Simulation summary

Formula & Case & Functional & Remark & Result \\
\hline
NH2/NH-terminated β-Si3N4(0001) (6.0 NH2/nm², 6.0 NH/nm²) & etch step (*N)SiF3 + SF4(g) → *N(SF3) + SiF4(g) (SF4 breaking the last Si-N back bond; once the site has reacted with 2 HF; the site also has a dative bond), 1.50 nm² cell & r²SCAN+rVV10 & the reference surface relaxed to a lower form & highest occupied level of the slab (before the step, relative to vacuum) -4.98 eV; lowest unoccupied level of the slab (before the step, relative to vacuum) -0.92 eV \\
OH-covered a-Ta2O5 with 4.7 OH sites per nm² & reaction O-TiCl3* + H2O → O-TiCl2(OH)* + HCl (co-reactant's ligand exchange; following O-H* + TiCl4 → O-TiCl3* + HCl; the grafted Ti is bonded to two O and one OH of the surface), 1.27 nm² cell & r²SCAN+rVV10 & one patch of a glass that a learned potential made & highest occupied level of the slab (before the step, relative to vacuum) -7.73 eV; lowest unoccupied level of the slab (before the step, relative to vacuum) -4.62 eV; highest occupied level of the slab (after the step, with any gaseous product gone, relative to vacuum) -7.74 eV; lowest unoccupied level of the slab (after the step, with any gaseous product gone, relative to vacuum) -4.46 eV \\
hydroxylated α-Al2O3(0001), with 5.1 terminal OH and 5.1 bridging OH per nm² & reaction O-H* + GaMe3 → O-GaMe2* + CH4 (first ligand exchange), 1.37 nm² cell & r²SCAN+rVV10 & - & highest occupied level of the slab (before the step, relative to vacuum) -7.48 eV; lowest unoccupied level of the slab (before the step, relative to vacuum) -1.76 eV; change in the cell's outward dipole (at the transition state, from the surface before the step) 0.32 e Å \\
H-covered diamond(111) & neutral N atom on C's site, 0.88 nm² cell & r²SCAN+rVV10 & a carrier lies partly on the slab's underside; includes a rearrangement of the surface; its k-points omit Γ, so the gap may be too wide & highest occupied level of the slab (with N in the second atomic layer, relative to vacuum) -1.96 eV; lowest unoccupied level of the slab (with N in the second atomic layer, relative to vacuum) -0.58 eV; highest occupied level of the slab (with N in the third atomic layer, relative to vacuum) -2.47 eV; lowest unoccupied level of the slab (with N in the third atomic layer, relative to vacuum) -0.82 eV \\
Ge(110):H (1 H per top Ge) & etch step (*Ge)(*GeH)2GeF + HF(g) + NH3(g) → (*GeH)2GeF2 + *GeH + NH3(g) (HF breaking the Ge-Ge back bond, with NH3 as the proton's relay), 1.36 nm² cell & r²SCAN+rVV10 & its k-points omit Γ, so the gap may be too wide & highest occupied level of the slab (before the step, relative to vacuum) -5.18 eV; lowest unoccupied level of the slab (before the step, relative to vacuum) -3.05 eV; highest occupied level of the slab (after the step, with any gaseous product gone, relative to vacuum) -5.57 eV; lowest unoccupied level of the slab (after the step, with any gaseous product gone, relative to vacuum) -3.42 eV \\
α-cristobalite SiO2(101) surface with 4.9 single silanol groups/nm² & reaction Ge-O-H* + GaMe3 → Ge-O-GaMe2* + CH4 (next cycle's ligand exchange; following O-H* + GeCl4 → O-GeCl3* + HCl and then O-GeCl3* + H2O → O-GeCl2(OH)* + HCl and then O-GeCl2(OH)* + H2O → O-GeCl(OH)2* + HCl and then O-GeCl(OH)2* + H2O → O-Ge(OH)3* + HCl; the grafted Ge is bonded to one O of the surface), 1.63 nm² cell & r²SCAN+rVV10 & - & highest occupied level of the slab (before the step, relative to vacuum) -8.07 eV; lowest unoccupied level of the slab (before the step, relative to vacuum) -1.61 eV; change in the cell's outward dipole (at the transition state, from the surface before the step) -0.02 e Å \\
bare (111) surface of cubic bixbyite In2O3 & etch step COF2(g) → COF (on 1 In and 1 O) + F (on 2 In), with the surface's In-O parted (COF2 breaking its C-F bond), 1.78 nm² cell & r²SCAN+rVV10 & - & highest occupied level of the slab (before the step, relative to vacuum) -6.52 eV; lowest unoccupied level of the slab (before the step, relative to vacuum) -5.13 eV; change in the cell's outward dipole (with the products adsorbed, from the surface before the step) -0.24 e Å \\
bare AlN (10-10) surface & reaction N2H4(g) → NH2* + NH2* (dissociative adsorption; NH2 goes to the Al atom and NH2 to the N atom) at two top atoms that face each other across a trough (bare Al and bare N), 1.23 nm² cell & r²SCAN+rVV10 & its k-points omit Γ, so the gap may be too wide & highest occupied level of the slab (before the step, relative to vacuum) -5.83 eV; lowest unoccupied level of the slab (before the step, relative to vacuum) -2.42 eV \\